With r2SCAN+U+rVV10, we obtain for TlWH2Cl8 in P-1 a net spin moment of 0.08 Bohr magnetons per atom.
Calculations on Al2Mo2V5 in P-1 with DFT-r2SCAN yield a net spin moment of 0.00 Bohr magnetons per atom.
With r2SCAN+U, we obtain for CoCaF4 in Cmmm a net spin moment of 0.00 Bohr magnetons per atom.
With DFT-r2SCAN, we obtain for AlSrF6 in Fm-3m a net spin moment of 0.12 Bohr magnetons per atom.
Calculations on LaY9In2 in P4/mmm with DFT-r2SCAN yield a net spin moment of 0.00 Bohr magnetons per atom.
Calculations on UI2Br2 in C2/c with r2SCAN+rVV10 yield a net spin moment of 0.40 Bohr magnetons per atom.
Calculations on CrAg2F7 in C2/c with r2SCAN+U yield a net spin moment of 0.10 Bohr magnetons per atom.
With DFT-r2SCAN, we obtain for Na3Ca2RuO6 in C2/m a net spin moment of 0.00 Bohr magnetons per atom.
With r2SCAN+U+rVV10, we obtain for Ni2IBr3 in P-3m1 a net spin moment of 0.00 Bohr magnetons per atom.
With r2SCAN+rVV10, we obtain for FeYbRbSe3 in Cmcm a net spin moment of 0.00 Bohr magnetons per atom.
Calculations on MnEuSbF in P4/nmm with DFT-r2SCAN yield a net spin moment of 0.00 Bohr magnetons per atom.
With DFT-r2SCAN, we obtain for Mn6ZnP4 in P-6m2 a net spin moment of 0.00 Bohr magnetons per atom.
With r2SCAN+U, we obtain for PuCoF5 in C2/c a net spin moment of 0.00 Bohr magnetons per atom.
With r2SCAN+rVV10, we obtain for C11H12CuMoN2O9P2 in P-1 a net spin moment of 0.03 Bohr magnetons per atom.
Calculations on Mo2TaTe2Se4 in P3m1 with r2SCAN+rVV10 yield a net spin moment of 0.10 Bohr magnetons per atom.
With DFT-r2SCAN, we obtain for IrCrTi2 in P4/mmm a net spin moment of 0.22 Bohr magnetons per atom.
With DFT-r2SCAN, we obtain for In5Co2Nb4 in P2/m a net spin moment of 0.00 Bohr magnetons per atom.
With r2SCAN+U, we obtain for CaCoF5 in P21/c a net spin moment of 0.00 Bohr magnetons per atom.
Calculations on SnIn2Sr5 in I4/mcm with DFT-r2SCAN yield a net spin moment of 0.16 Bohr magnetons per atom.
With r2SCAN+U, we obtain for Mn2Am2O7 in Fd-3m a net spin moment of 1.64 Bohr magnetons per atom.
With DFT-r2SCAN, we obtain for ZnRuMnV in F-43m a net spin moment of 0.53 Bohr magnetons per atom.
Calculations on V5RuGa2 in P-4m2 with DFT-r2SCAN yield a net spin moment of 0.03 Bohr magnetons per atom.
Calculations on Sn2PuCsBr8 in P-1 with r2SCAN+rVV10 yield a net spin moment of 0.42 Bohr magnetons per atom.
With DFT-r2SCAN, we obtain for NiHf2B2 in Cmmm a net spin moment of 0.00 Bohr magnetons per atom.